Calculated properties

ZnGa₂S₂TeSe (space group No. 1), uniaxial strain ∥ [001]: +1.6%
functional: SCAN+rVV10
median energy of optical transitions: 5.370 eV

CaTiPb2O6 (space group F-43m), on the lattice of CaZrPb2O6
functional: HSE06
median energy of optical transitions: 6.766 eV

NaCaP (space group No. 216)
functional: N12
median energy of optical transitions: 4.149 eV
ν (Hill average): 0.248
longitudinal wave speed c_L in a polycrystal: 5.976 km s⁻¹
transverse wave speed c_T in a polycrystalline solid: 3.457 km s⁻¹
Debye temperature derived from elastic moduli: 392.6 K

Cu₂CdSiO₂Te₂ (space group No. 5)
functional: PBEsol
median energy of optical transitions: 3.393 eV

Pb₆S₂SeTe₃ (space group No. 12), (001)-plane biaxial strain: -0.75%
functional: r²SCAN
median energy of optical transitions: 2.611 eV
strain energy: 0.805 meV per atom
⟨σ_∥⟩ (tension positive): -0.561 GPa

Cu₂CdSiTe₄ (space group No. 40)
functional: HSE06
median energy of optical transitions: 4.675 eV
E − E(I4̄2m ordering): 26.25 meV per atom

TeSe₂ (space group No. 92)
functional: SCAN
median energy of optical transitions: 2.484 eV

SiSe₂ (space group No. 164)
functional: rev-vdW-DF2
median energy of optical transitions: 4.547 eV

Kr (space group No. 194)
functional: G0W0+BSE
median energy of optical transitions: 13.50 eV

Bi₃GaS₃Te₃ (space group No. 6), +2.4% (001) biaxial strain, out-of-plane dimension fixed
functional: r²SCAN+rVV10
median energy of optical transitions: 3.109 eV
strain energy: 8.406 meV per atom
⟨σ_∥⟩ (tension positive): 1.838 GPa

In₂GaAlN₄ (space group No. 38), ε = +1% along [100], all other strain components zero
functional: HSE06+BSE
median energy of optical transitions: 6.076 eV

NaYSSe (space group No. 160), [0001]–[11̄00] shear strain: +1.5%
functional: LDA
median energy of optical transitions: 5.378 eV

Zr₄Au₄AlGa₃ (space group No. 215)
functional: PBEsol
median energy of optical transitions: 2.410 eV

cinnabar-type HgSe (space group P3221), +1.2% shear strain between [11-20] and [1-100]
functional: r²SCAN+D3(BJ)
median energy of optical transitions: 3.756 eV
strain energy: 0.176 meV per atom
τ: 0.179 GPa

γ-Bi₂Sn₂O₇, uniaxial strain ∥ [110]: +2%
functional: r²SCAN
median energy of optical transitions: 6.483 eV
strain energy: 3.196 meV per atom
tension-positive uniaxial stress: 3.947 GPa

cubic antiperovskite Ca3GeO (space group Pm-3m)
functional: r²SCAN-L
median energy of optical transitions: 2.195 eV

Mg₂Ta₂O₇ (space group No. 12), uniaxial strain ∥ [100]: -1.5%
functional: HSE06+BSE
median energy of optical transitions: 9.026 eV

InNbP₂O₈ (space group No. 12)
functional: Hartree-Fock
median energy of optical transitions: 16.27 eV

YSeH (space group P-6m2)
functional: HSE06+BSE
median energy of optical transitions: 4.904 eV

Pb₄SSe₂Te (space group No. 22)
functional: HSE06
median energy of optical transitions: 2.898 eV

CuCNO (space group No. 186)
functional: PBEsol
median energy of optical transitions: 6.038 eV

wolframite-type GaTaO4 (space group P2/c)
functional: r²SCAN
median energy of optical transitions: 8.803 eV

Na₂CdBr₄ (space group No. 65), uniaxial strain ∥ [001]: -2.25%
functional: rSCAN
median energy of optical transitions: 8.813 eV
strain energy: 1.965 meV per atom
tension-positive uniaxial stress: -0.931 GPa

LiCuPb₂Cl₆ (space group No. 146)
functional: r²SCAN
median energy of optical transitions: 7.051 eV